We ran r2SCAN+rVV10 on AuAlTe2 (Pccm) and found that its field gradient Vzz (Au) is -43.6 ×10²¹ V/m², its field gradient's asymmetry (Au) is 0.24, its quadrupole coupling size (Au) is 577 MHz and its highest NQR line (Au) is 291 MHz.
When Au-197 Moessbauer spectrometry of Ba6Pt2AgAu (R3) is calculated with r2SCAN meta-GGA, the quadrupole splitting (Au) is -0.38 mm/s, the field gradient Vzz (Au) is -3.56 ×10²¹ V/m² and the field gradient's asymmetry (Au) is 0.00.
When Zr3MnCo7Ir (R3m) is calculated with r2SCAN meta-GGA, the quadrupole coupling size (Ir) is 283 MHz and the highest NQR line (Ir) is 142 MHz.
When IrSI (Pmmn) is calculated with r2SCAN+rVV10 shifted to the HSE06 gap, the refractive index at 589 nm is 3.35.
When YMnRhGe2 (I-4m2) is calculated with r2SCAN + spin-orbit coupling, the orbital moments (spins along [1 0 −0.30], Mn) is 0.021 μB and the orbital moments (spins along b, Mn) is 0.019 μB.
We ran r2SCAN meta-GGA on Ba2TaO4 (I4/mmm) and found that its colour CIELAB (a*) is 20, its colour CIELAB (b*) is -7 and its colour CIELAB (C*) is 21.
We ran r2SCAN meta-GGA on Ni2Cu (P-3m1) and found that its Young's modulus is 226 GPa.
When NaNi(SO4)2 (P-3) is calculated with r2SCAN+U shifted to the HSE06 gap, the direct absorption at 589 nm is 31 per μm.
We ran r2SCAN meta-GGA on Ir-193 Moessbauer spectrometry of CaTiVIr2 (I-4m2) and found that its quadrupole splitting (Ir) is -4.36 mm/s, its field gradient Vzz (Ir) is -28.0 ×10²¹ V/m² and its field gradient's asymmetry (Ir) is 0.24.
We ran r2SCAN with HSE06 band edges on a Bi interstitial in russellite bismuth tungsten oxide and found that its classical barrier to nonradiative capture (electron capture at charge +5) is 0.30 eV and its emission peak if radiative (electron capture at charge +5) is 1.00 eV.
When CaTe(100) [Fm-3m] on a Ga2S3(010) [Cc] substrate is calculated with r2SCAN+rVV10, the interface dipole is -0.68 eV.
We ran G0W0@HSE06 on RbAg2SbS4 (P3221) (on the r2SCAN+rVV10 structure) and found that its calculated band gap is 2.38 eV.
When Au-197 Moessbauer spectrometry of Rb5Au2I (I4/mcm) is calculated with r2SCAN meta-GGA, the quadrupole splitting (Au) is -1.45 mm/s, the field gradient Vzz (Au) is -13.5 ×10²¹ V/m² and the field gradient's asymmetry (Au) is 0.21.
When LaS2 (Pnma) is calculated with HSE06 + spin-orbit coupling, the undoped carriers of each sign (600 K) is 2.3e+14 per cm³.
We ran HSE06 hybrid DFT on a vacancy on the O sublattice in Ba7Zr(BO3)6 (R-3) (on the 18f position with (x, y, z) = (0.04, 0.87, 0.17)) and found that its transition level below conduction band (-1/-2) is 0.14 eV.
When Ca2Pt4ZnSi3 (P-4m2) is calculated with r2SCAN meta-GGA, the width of hyperbolic range is 0.00 eV.